DFT results

| Formula | Symmetry | Theory | Remark | Net moment [μB/atom] |
|---|---|---|---|---|
| tetragonal FeOs2Al2 | #139 | r2SCAN meta-GGA | - | 0.00 |
| Ta2RhZn | P4mm | r2SCAN meta-GGA | - | 0.00 |
| Co3Rh | P63/mmc | r2SCAN meta-GGA | - | 1.61 |
| monoclinic Mn2HfSe4 | #10 | r2SCAN+rVV10 | - | 0.00 |
| LiMg5Ni2O8 | Immm | r2SCAN+U | - | 0.19 |
| Y4B3 | Cmcm | r2SCAN meta-GGA | the magnetic order is undecided | 0.03 |
| tetragonal Ni2NbSi | #139 | r2SCAN meta-GGA | the magnetic order is undecided | 0.25 |
| cubic LuHfCo4 | #216 | r2SCAN meta-GGA | - | 0.68 |